orthorhombic Cs2CuO2 (space group Ibam); r2SCAN; ρ: 5.22 g/cm^3; decomposition energy (negative if stable): 164 meV per atom; atomisation energy per atom: 3.19 eV per atom
monoclinic Cs2CuB2O5 (space group Cc); r2SCAN; ρ: 4.52 g/cm^3; decomposition energy (negative if stable): 107 meV per atom; atomisation energy per atom: 5.17 eV per atom
rhombohedral Be3Sc2O3(BO3)2 (space group R3); r2SCAN; ρ: 3.20 g/cm^3; decomposition energy (negative if stable): 128 meV per atom; atomisation energy per atom: 6.62 eV per atom
orthorhombic MnGeN2 (space group Pna2_1); r2SCAN; ρ: 5.46 g/cm^3; atomisation energy per atom: 4.57 eV per atom; vs measured: density = 5.15 g/cm³ (MgGeN2 type, orthorhombic, hydrostatic displacement in CCl4)
Cs3NbS4 (space group Pnma); r2SCAN+rVV10; ρ: 3.64 g/cm^3; decomposition energy (negative if stable): -161 meV per atom; atomisation energy per atom: 4.20 eV per atom
γ-Y2Si2O7 (space group P2_1/c); r2SCAN; ρ: 4.05 g/cm^3; decomposition energy (negative if stable): -22 meV per atom; atomisation energy per atom: 6.91 eV per atom; vs measured: density = 4.04 g/cm³ (γ, theoretical (X-ray) density)
hexagonal LiCaC2N (space group P6_3mc); r2SCAN+rVV10; ρ: 2.24 g/cm^3; decomposition energy (negative if stable): -31 meV per atom; atomisation energy per atom: 5.36 eV per atom
cubic PaO (space group Fm-3m); r2SCAN; ρ: 13.78 g/cm^3; decomposition energy (negative if stable): 309 meV per atom; atomisation energy per atom: 7.17 eV per atom; DOS at the Fermi level: 1.80 per eV per atom; vs measured: density = 13.43 g/cm³ (NaCl type, X-ray density, X-ray powder diffraction)
cubic MgIrSb (space group F-43m); r2SCAN; ρ: 9.35 g/cm^3; atomisation energy per atom: 4.24 eV per atom; DOS at the Fermi level: 0.57 per eV per atom
orthorhombic Y3GaGe (space group Cmmm); r2SCAN; ρ: 5.45 g/cm^3; decomposition energy (negative if stable): 51 meV per atom; atomisation energy per atom: 4.58 eV per atom; DOS at the Fermi level: 0.39 per eV per atom
cubic TaIr3 (space group Pm-3n); PBE; ρ: 19.88 g/cm^3; decomposition energy (negative if stable): 604 meV per atom; atomisation energy per atom: 7.62 eV per atom; DOS at the Fermi level: 1.61 per eV per atom; vs measured: TaIr3 (Pm-3m): density = 20.6 g/cm³ (approximate)
HgMn2O4 (space group I41/amd); r2SCAN+U; ρ: 7.23 g/cm^3; decomposition energy (negative if stable): 17 meV per atom
CsOsO3 (space group P63/mmc); r2SCAN; ρ: 6.68 g/cm^3; decomposition energy (negative if stable): 13 meV per atom; atomisation energy per atom: 4.89 eV per atom
triclinic FeSeCl7 (space group P1); r2SCAN+rVV10; ρ: 2.67 g/cm^3; decomposition energy (negative if stable): 3 meV per atom; atomisation energy per atom: 2.67 eV per atom
hexagonal NaCu4Se4 (space group P6_3/mmc); r2SCAN; ρ: 5.59 g/cm^3; atomisation energy per atom: 3.36 eV per atom; DOS at the Fermi level: 0.26 per eV per atom
tetragonal KHgO (space group I4/mmm); r2SCAN+rVV10; ρ: 6.06 g/cm^3; decomposition energy (negative if stable): 61 meV per atom; atomisation energy per atom: 2.46 eV per atom
MAX-phase Nb2GaC; r2SCAN; ρ: 7.69 g/cm^3; decomposition energy (negative if stable): -17 meV per atom; DOS at the Fermi level: 0.44 per eV per atom; vs measured: density = 7.73 g/cm³ (theoretical density from lattice parameters)
tetragonal NaLuMo2O8 (space group I-4); r2SCAN; ρ: 5.85 g/cm^3; decomposition energy (negative if stable): -20 meV per atom; atomisation energy per atom: 5.88 eV per atom
monoclinic HgO2 (space group C2/m); r2SCAN+rVV10; ρ: 9.04 g/cm^3; decomposition energy (negative if stable): 318 meV per atom; atomisation energy per atom: 2.15 eV per atom
tetragonal GdCu2Si2 (space group I4/mmm); r2SCAN; ρ: 7.17 g/cm^3; atomisation energy per atom: 4.84 eV per atom; DOS at the Fermi level: 0.23 per eV per atom
tetragonal CsHAs2O6 (space group I-4); r2SCAN; ρ: 2.84 g/cm^3; decomposition energy (negative if stable): 93 meV per atom; atomisation energy per atom: 3.95 eV per atom
rhombohedral Ag2MoCl6 (space group R-3); r2SCAN+U+rVV10; ρ: 4.23 g/cm^3; decomposition energy (negative if stable): 34 meV per atom
tetragonal LiScGeO4 (space group P4_122); r2SCAN; ρ: 4.14 g/cm^3; decomposition energy (negative if stable): 61 meV per atom; atomisation energy per atom: 5.61 eV per atom
Li3Mg2CuTl (space group R3m); r2SCAN; ρ: 4.52 g/cm^3; decomposition energy (negative if stable): 73 meV per atom; atomisation energy per atom: 2.13 eV per atom; DOS at the Fermi level: 0.29 per eV per atom
cubic Bi4Si3O12 (space group I-43m); PBE; ρ: 7.03 g/cm^3; decomposition energy (negative if stable): 170 meV per atom; atomisation energy per atom: 5.06 eV per atom; vs measured: Bi4Si3O12 (eulytite, I-43d): density = 6.6 g/cm³ (298 K)
walstromite (BaCa2Si3O9); r2SCAN; ρ: 3.71 g/cm^3; decomposition energy (negative if stable): -8 meV per atom; atomisation energy per atom: 6.33 eV per atom; vs measured: density = 3.67 g/cm³ (walstromite, given as specific gravity)
LuNiO3 (space group Pnma); PBE; ρ: 8.91 g/cm^3; decomposition energy (negative if stable): 9 meV per atom; atomisation energy per atom: 5.80 eV per atom; DOS at the Fermi level: 0.14 per eV per atom
tetragonal MnGeTe2 (space group P4/nmm); r2SCAN+rVV10; ρ: 5.61 g/cm^3; decomposition energy (negative if stable): 35 meV per atom; atomisation energy per atom: 3.41 eV per atom
cubic CsLiCrO4 (space group F-43m); r2SCAN+rVV10; ρ: 3.07 g/cm^3; decomposition energy (negative if stable): 56 meV per atom; atomisation energy per atom: 4.65 eV per atom
orthorhombic AlHS2 (space group Cmc2_1); r2SCAN+rVV10; ρ: 2.21 g/cm^3; decomposition energy (negative if stable): 15 meV per atom; atomisation energy per atom: 3.90 eV per atom
ilmenite-type LiAsO3 (space group R-3); PBE; ρ: 4.31 g/cm^3; decomposition energy (negative if stable): -23 meV per atom; atomisation energy per atom: 4.34 eV per atom; vs measured: LiAsO3 (C2/c): density = 3.66 g/cm³ (single crystal, pycnometry)
CsTl3F4 (space group Pm); r2SCAN; ρ: 7.13 g/cm^3; decomposition energy (negative if stable): 6 meV per atom